Simulation summary

ordered Al0.75Ga0.25N (Pm-3m); PET-OMAD-S (machine-learned potential); enthalpy of mixing ΔH_mix from the Fm-3m end members AlN and GaN: 24.11 meV per atom
ordered Al0.25Ga0.75N (Pm-3m); HSE06 (remark: doubtful: it includes the strain energy of another functional's geometry); enthalpy of mixing ΔH_mix from the Fm-3m end members AlN and GaN: 26.78 meV per atom
ordered Al0.5Ga0.5N (P4/mmm); r2SCAN+D3(BJ); enthalpy of mixing ΔH_mix from the Fm-3m end members AlN and GaN: 42.62 meV per atom